First-principles data

At the PET-OMat-S (machine-learned potential) level, TiGeSi [Fdd2] shows an atomic volume of 15.2 Å³ per atom.

According to PET-OMat-S (machine-learned potential), Fe8SeSTe6 [No. 38] has a Θ$_{D}$ (elastic) of 200.8 K.

According to vdW-DF-C09, Ca$_{2}$Pd$_{3}$Ge [R$\bar{3}$m] has a density of states N(E) averaged over approximately E$_{F}$ ± 0.4 eV of 0.351 states/eV per atom.

According to DFT-PBE, a sodium dopant on a lithium site in rhombohedral LN [R3c] (1 out of 8) has a cell parameter a of 5.242 angstrom, a length of lattice vector c of 14.00 angstrom, a mean dopant–neighbour distance over the 6 closest atoms of 2.331 angstrom and a lattice volume change on a per-atom basis of 2.144 %.

According to DFT-r2SCAN, B2 SiCo (110) (17.7 Å slab) has a density of states N(E) averaged over approximately E$_{F}$ ± 0.2 eV of 0.230 states/eV per atom, a spin polarization P close to the Fermi level of 19.16 % and a maximum local spin moment of 0.968 μ_B.

At the DFT-PBE level, Pd substituting for Ni in Fe6PtNi [Fm-3m] (1 in 4) shows a density of states N(E) averaged over approximately E$_{F}$ ± 0.4 eV of 1.115 states/eV per atom, a spin polarization P close to the Fermi level of -54.79 %, a net μ$_{spin}$ per cell of 67.54 μ_B and a maximum local spin moment of 2.700 μ_B.

At the DFT-PBE level, NiTi$_{2}$ (111) [Fm$\bar{3}$m] (16.7 Å slab) shows a density of states N(E) averaged over approximately E$_{F}$ ± 0.2 eV of 1.668 states/eV per atom.

At the PET-OMAD-S (machine-learned potential) level, Zn substituting for Al in MgAu2Al [P63/mmc] (1 in 8) shows an energy of substitution of 0.40 eV.

At the DFT-PBE level, a germanium dopant on a phosphorus site (next to 4 In) in InGaPAs [C222] (-2.4% biaxial strain in the (110) plane (indexed on the ordered cell), 25% Ge doping) shows a calculated energy gap between occupied and unoccupied states of 0.000 eV.

According to PET-MAD-S 1.6 (machine-learned potential), Hf$_{4}$PtCd [C2/m] has a G$_{VRH}$ of 44.02 GPa, an isotropic Young's modulus in the Voigt–Reuss–Hill (VRH) scheme of 117.7 GPa, an isotropic Poisson ratio (VRH) of 0.337, a polycrystalline longitudinal sound velocity of 3.584 km s⁻¹, a polycrystalline transverse sound velocity of 1.778 km s⁻¹ and a Θ$_{D}$ (elastic) of 217.8 K.

Experimentally, La (P63/mmc) has a work function of 3.3 eV (value at 0 K). At the DFT-PBEsol level, the (001) surface of fcc La [Fm-3m] (15.3 Å film) shows an electron work function of 2.88 eV.

At the PBE+D3(BJ) level, a 2D sheet of CuSnO$_{2}$ [P4mm] (3L) (remark: doubtful) shows a density of states N(E) averaged over approximately E$_{F}$ ± 0.2 eV of 0.321 states/eV per atom.

At the DFT-PBEsol level, Cd$_{6}$Se$_{3}$Te$_{2}$S [Cm] shows an atomic volume of 29.5 Å³ per atom.

According to PBE+D3, a (110)-oriented surface of lanthanum monoxide (LaO) [Fm$\bar{3}$m] (7.2 Å slab) (remark: doubtful: it includes the strain energy of another functional's geometry) has an E$_{surf}$ of 1.64 J/m2.

At the DFT-PBE level, a neutral silicon-site vacancy (site 4 of 4) in TaSiC$_{2}$ [P3m1] (48-atom supercell) shows a density of states N(E) averaged over approximately E$_{F}$ ± 0.4 eV of 0.323 states/eV per atom.

According to PET-OMat-S+D3(BJ) (machine-learned potential), ordered GaTe$_{0.5}$Se$_{0.5}$ [P$\bar{6}$m2] has a G$_{VRH}$ of 17.08 GPa, an isotropic Young's modulus in the Voigt–Reuss–Hill (VRH) scheme of 43.06 GPa, an elastic stiffness coefficient c$_{11}$ of 78.59 GPa, an elastic stiffness coefficient c$_{12}$ of 22.14 GPa, an elastic stiffness coefficient c$_{13}$ of 11.44 GPa and an elastic stiffness coefficient c$_{33}$ of 40.25 GPa.